Q: What does PBEsol ΔSCF on r2SCAN+rVV10 geometries give for a surface Zn atom (bonded to 3 O, and to C of the adsorbate; 1.7 Å below the adsorbate-free surface's top heavy atom) beside intact adsorbed Pt(MeCp)Me3 on InGaZnO4 (amorphous, bare surface) (θ = 0.86 nm⁻²) (remark: its lab check passed, but had no case like this; one small patch, and a learned potential made the glass; its calibration, in a metal, may not carry over)?
A: The EB(Zn 2p3/2) (adsorbate-free surface E_vac = 0, calibrated to one experimental line) is 1027.23 eV.